Cu(hfac)2 adsorbed on Al/Cu-terminated η2-CuAl(001) (axes b < c < a), hfac: hexafluoroacetylacetonate by r²SCAN+rVV10//rev-vdW-DF2 (remark: the same calculation in rev-vdW-DF2 missed its lab check) => adsorbate binding energy (negative = attractive) -5.44 eV, energy of formation from Cu(s), H2O(g), CH4(g), HF(g) and H2(g) 16.47 eV
CF2CCHCCF adsorbate on Al/Cu-terminated θ-phase CuAl2(101) by RPBE//rev-vdW-DF2 (remark: the same calculation in rev-vdW-DF2 missed its lab check) => adsorbate binding energy (negative = attractive) -2.51 eV, formation energy referenced to gas-phase HF, CH4 and H2 10.73 eV
CH4 adsorbed on fluorinated wurtzite ZnO(0001), with 5.6 bridging F per nm², coverage 0.92 per nm², intact by HSE06-D3//r²SCAN+rVV10 (remark: not checked against measurements; the slab has an unscreened polarization field) => electronic adsorption energy ΔE_ads, exothermic negative -0.30 eV
hexafluoroacetylacetone (enol) adsorbed on bare MgO(100), coverage 0.71 per nm², intact by RPBE-D3//r²SCAN+rVV10 (remark: not checked against measurements; at best metastable, as a reacted form is lower in r2SCAN+rVV10; a bond of the surface opens) => electronic adsorption energy ΔE_ads, exothermic negative -0.88 eV
O3 on Ir(111) at an initial Cp coverage of 1.9 nm⁻², 1.61 nm² cell by r²SCAN+rVV10//rev-vdW-DF2 (remark: the same calculation in rev-vdW-DF2 missed its lab check on clean surfaces; includes a transfer of charge that depends on the cell, and is probably overstated; an adsorbed state may be short-lived; only a state on top of the layer, and a chemisorbed one may have been missed; it may split as it lands; the layer has a lower arrangement that the search missed) => adsorbate binding energy (negative = attractive) -0.99 eV
EtNH2 adsorbed on bare monoclinic HfO2(-111), coverage 0.76 per nm², intact by r²SCAN+rVV10 => electronic adsorption energy ΔE_ads, exothermic negative -1.69 eV
I-precovered Mo(110) (5.3 I per nm²) with adsorbed SiH(CH3)3, 1.12 nm² cell by RPBE//rev-vdW-DF2 (remark: the same calculation in rev-vdW-DF2 missed its lab check on clean surfaces) => adsorbate binding energy (negative = attractive) 0.19 eV
CHCCHCHCHO_ads on platinum (111) by rev-vdW-DF2 (remark: this method missed its lab check) => adsorbate binding energy (negative = attractive) -3.29 eV, formation energy referenced to gas-phase CH4, H2O and H2 5.82 eV